DFT results

Cu8Si (space group I4/mmm) by GFN1-xTB (tight binding) -> lowest optical phonon at the zone centre (negative if imaginary) 76.15 cm⁻¹
Fe5Pt2PdNi2 (space group P4/mmm, no. 123) by SCAN+rVV10 -> net magnetic moment 1.74 μB/atom
Y2TaP3O (space group Immm) by HSE06 -> calculated band gap 0.00 eV
Sc2Fe3Ir (space group R-3m), spins up-up-down by r²SCAN (remark: doubtful) -> energy relative to the parallel start 278.4 meV per Fe atom
Ba3NiO4 (space group R-3c, no. 167) by PBEsol -> formation energy -2.23 eV/atom
LaNiSnSi (space group Cmcm, no. 63), +5.4% shear, axes [100] and [010] by TASK -> density of states within about 0.2 eV of the Fermi level 0.363 states/eV per atom
AsNS2Cl6 (space group Immm, no. 71) by r2SCAN+D3(BJ) -> formation energy -0.36 eV/atom
SnGe5Se12 (space group C2, no. 5), uniaxial strain ∥ [100]: -1% by PBEsol -> calculated band gap 1.42 eV
CsTaF3 (space group P63/mmc) by PBEsol -> volume 18.3 Å³/atom
MnRu3Ga4 (space group P4/mmm, no. 123) by PET-OMat-S (machine-learned potential) -> volume 14.0 Å³/atom
BaSrIn2Al2Te8 (space group P422, no. 89) by HSE06 -> volume 36.7 Å³/atom
CdTl4P4Se (space group R3m, no. 160), uniaxial strain ∥ [1-100]: +2.4% by r²SCAN -> lattice constant a 4.350 Å, lattice constant c 52.46 Å, density 6.675 g/cm³, mean distance to the nearest neighbour 2.608 Å, shortest distance from Cd to its first shell of neighbours 2.533 Å, longest distance from Cd to its first shell of neighbours 2.694 Å
zinc metasilicate (space group Amm2, no. 38), cell parameters taken from ZnGeO3 by G0W0+BSE -> binding energy of the lowest direct exciton 0.828 eV, refractive index at 589 nm with excitons 1.645; vs measured: unstrained ZnSiO3 (amorphous): refractive index = 1.65 (at 589 nm)
Co2BiCu2In (space group P3m1) by MS-B86bl -> density of states within about 0.2 eV of the Fermi level 0.543 states/eV per atom, spin polarisation near the Fermi level -32.14 %, largest spin moment on one atom 1.587 μB
Y3C2 (space group R-3m, no. 166) by r²SCAN -> formation energy -0.49 eV/atom
SrAg2GeS4 (space group Pmn2_1, no. 31), +3% (100) biaxial strain by r²SCAN -> volume 24.8 Å³/atom
AgAlSnTe4 (space group I-4, no. 82) by optB88-vdW -> hole mass (harmonic mean over directions) 0.214 m_e
Sr3PtAl2InSb2 (space group Amm2, no. 38) by PET-OMAD-S (machine-learned potential) -> shear modulus (Hill average) 23.85 GPa, Young's modulus (Hill average) 61.58 GPa, Poisson's ratio (Hill average) 0.291, longitudinal speed of sound in a polycrystal 3.586 km/s, transverse speed of sound in a polycrystal 1.946 km/s, elastic Debye temperature 219.6 K
Zr3PtNiZnAl3 (space group P-6) by r²SCAN -> elastic constant C33 193.6 GPa, elastic constant C44 108.2 GPa, Poisson's ratio (Hill average) 0.276, longitudinal speed of sound in a polycrystal 5.740 km/s, transverse speed of sound in a polycrystal 3.192 km/s, elastic Debye temperature 411.8 K
SmSc2O4Cl (space group P4/mmm, no. 123) by PBEsol -> formation energy -3.10 eV/atom
NiIr7 (space group I4/mmm, no. 139) by GFN1-xTB (tight binding) -> bulk modulus 186 GPa
In2STe2 (space group P2/m, no. 10) by r2SCAN+D3(BJ) -> formation energy -0.48 eV/atom
Ca2TiSnPN3 (space group Pm), on the lattice of Ca2ZrSnPN3 by r²SCAN -> mean distance to the nearest neighbour 2.222 Å, mean distance from the Ti site to its 3 nearest neighbours 2.067 Å
β-molybdenum digermanide (space group I4/mmm, no. 139) by r²SCAN -> formation energy -0.10 eV/atom